DFT results

formula & space group & system & theory & remark & result \\
\hline
lithium bismuth tin oxide (LiBiSn$_{2}$O$_{6}$) & R3 & - & HSE06@PBE & - & calculated energy gap 3.04 eV \\
YAlSc$_{8}$Ga$_{2}$N$_{12}$ & C2/m & - & r2SCAN & - & calculated direct band gap 0.880 eV \\
chromium iodide (CrI$_{2}$) & P2$_{1}$ & -3% uniaxial deformation along [100], cell otherwise fixed & PBE+D3(BJ) & doubtful: the gap is so narrow that the bands may be inverted & directional harmonic mean hole mass ⟨1/m$_{h}$*⟩⁻¹ 1.922 m0 \\
tungsten molybdenum sulfide (WMoS$_{4}$) & P-6m2 & - & TPSS & doubtful: it includes the strain energy of another functional's geometry & ΔH$_{f}$ -0.82 eV atom⁻¹ \\
SiGe & P3m1 & - & GFN1-xTB (tight binding) & - & G$_{H}$ 38.50 GPa; VRH Young's modulus 98.95 GPa; C$_{11}$ 134.1 GPa; C$_{12}$ 54.39 GPa; C$_{13}$ 41.73 GPa \\
Pb3S2Se & P-3m1 & - & PBEsol & - & lowest optical phonon frequency at Γ (imaginary shown as negative) 29.65 1/cm \\
WMo$_{3}$S$_{3}$Se$_{5}$ & P3m1 & - & LDA & doubtful: the gap is so narrow that the bands may be inverted & effective mass of electrons 0.62 m0 \\
zirconium titanium oxide (ZrTi$_{3}$O$_{8}$) & C222 & +2.4% (010) biaxial strain & GFN1-xTB (tight binding) & doubtful & effective mass of electrons 1.35 m0 \\
Ge$_{4}$SSe$_{2}$Te & Pm & -1% (001) biaxial strain & rev-vdW-DF2 & - & directional harmonic mean hole mass ⟨1/m$_{h}$*⟩⁻¹ 0.470 m0; ΔE vs. the undeformed cell 1.547 meV/atom; avg. in-plane stress (+ = tension) -0.951 GPa \\
Ag-Cu-Ni-Sn compound Ag$_{2}$Cu$_{3}$NiSn$_{2}$ & Amm2 & +1% (001) biaxial strain & PBEsol & - & calculated energy gap 0.00 eV \\
yttrium aluminum nitride (YAlN$_{2}$) & R-3m & - & PBE & without LO-TO splitting & top zone-centre optical mode 609 1/cm \\
barium tin hafnium oxide (BaSnHf$_{2}$O$_{6}$) & P4/mmm & - & SevenNet-0 (machine-learned potential) & - & cell volume per atom 14.5 Å^3/atom \\
Ti-Ni-Al compound TiNiAl$_{2}$ & Fm-3m & - & PBEsol & doubtful & incompressibility 132 GPa \\
ScAl$_{2}$BSb$_{4}$ & P3m1 & - & PET-MAD-S 1.6 (machine-learned potential) & - & C$_{11}$ 71.76 GPa; C$_{12}$ 22.60 GPa; C$_{13}$ 37.73 GPa; C$_{33}$ 131.3 GPa; C$_{44}$ -21.56 GPa \\
scandium aluminum nitride (Sc$_{5}$Al$_{2}$N$_{7}$) & R-3m & - & PBE & - & ρ$_{calc}$ 4.193 g/cm3; mean nearest-neighbour distance 2.187 Å; unit-cell edge length a 3.119 Å; lattice parameter c 53.15 Å; mean distance between the aluminum site and the 6 closest atoms 2.127 Å \\
BN & - & sheet, +1% biaxial strain in its plane & r2SCAN & - & ΔE vs. the undeformed cell 5.860 meV/atom; average in-plane stress σ$_{2D}$ (+ tensile, − compressive) 3.524 N/m \\
titanium vanadium niobium silicide (TiV$_{2}$NbSi$_{8}$) & Pmm2 & +1% (001) biaxial strain & PBE & - & DOS within ~0.4 eV of E$_{F}$ 0.557 states/eV per atom; ΔE vs. the undeformed cell 2.616 meV/atom; avg. in-plane stress (+ = tension) 2.922 GPa \\
scandium gallium aluminum nitride (ScGa$_{3}$Al$_{4}$N$_{8}$) & Cm & - & PBEsol & - & effective mass of electrons 0.26 m0 \\
copper indium gallium oxide (Cu$_{2}$InGaO$_{4}$) & P-3m1 & under uniaxial strain of +2% in the [0001] direction & HSE06 & - & calculated energy gap 1.72 eV \\
vanadium ruthenium palladium arsenide (V$_{3}$RuPd$_{2}$As$_{3}$) & Cm & - & PBE & - & unit-cell edge length a 12.96 Å; lattice parameter b 7.607 Å; lattice parameter c 6.381 Å; cell angle beta (conventional cell) 119.4 degrees \\
Mn3Ni2VO8 & C2/m & - & r2SCAN & - & maximum atom-resolved spin moment 4.450 μ_B \\
WSeTe & - & nanosheet, +0.5% uniaxial strain along the shortest lattice vector & r2SCAN & - & ionisation energy 5.00 eV \\
Ta-W-Co compound TaWCo$_{6}$ & P4/mmm & under uniaxial strain of -1.2% in the [110] direction & EAM (force field) & - & ΔE vs. the undeformed cell 0.605 meV/atom; axial stress under uniaxial loading (tensile positive) -1.415 GPa \\
Co-Ru-Al compound CoRuAl$_{2}$ & P4/mmm & - & PBEsol & - & incompressibility 203 GPa \\